Calculated properties

a single Rh adatom on bare β-Mo2N(001) by rev-vdW-DF2 => shortest adatom–Mo bond length at the global-minimum site 2.62 Å, adatom z coordinate at its ground-state site, with the clean surface's topmost atom at z = 0 1.39 Å, Bader charge q in the most favorable site -0.56 e, Hirshfeld spin moment (absolute value) of the adsorbed atom at its global-minimum adsorption site 0.00 μ_B
a single W adatom on Mo(110) with Mg in a quarter of its top layer by r2SCAN+rVV10 (remark: the added element's arrangement is assumed) => closest Mo separation at the diffusion saddle point (lowest-barrier hop) 2.21 Å, adatom height at the transition state of the easiest hop, relative to the clean surface's outermost atom 1.45 Å, QTAIM (Bader) charge at the saddle point of the lowest-barrier hop -0.47 e, adatom local spin magnetic moment, magnitude, by Hirshfeld analysis at the saddle of the minimum-barrier hop 1.88 μ_B